DFT results

With DFT-HSE06, we obtain for Pt on Al's site in InAlP2 [P-4m2] a distance from the Pt atom to its nearest neighbour, P (charge -2) of 2.36 Å and a displacement of the Pt atom from the lattice site (charge -2) of 0.01 Å.